DFT results

Pd3As5Br21 (space group P-1) | r²SCAN+rVV10 | crystal density 4.36 g/cc | signed distance to the hull of all other phases (positive above) 23 meV per atom | cohesive energy per atom 2.49 eV per atom
BiCrS3 (space group Pnma) | r2SCAN | crystal density 5.63 g/cc | signed distance to the hull of all other phases (positive above) -1 meV per atom | cohesive energy per atom 3.66 eV per atom
Tl2Ca3(CN2)4 (space group P-3m1) | r²SCAN+rVV10 | formation energy from the elements -0.72 eV per atom
Ge2C8F7 (space group P1), no spin | r²SCAN+rVV10 | average volume per atom 11.6 Å³ per atom
ordered Ta0.5Nb0.5BO4 (space group I-4m2) | r2SCAN | average volume per atom 8.9 Å³ per atom
ZrCrP (space group I4/mmm) | r2SCAN | net spin moment 0.00 μ_B/atom
Ni3IrO6 (space group R3) | HSE06 | electronic band gap at the HSE06 level 0.80 eV
CuNi2O3 (space group C2) | r²SCAN+U | max. atomic moment 1.66 μ_B | spontaneous magnetization 0.00 T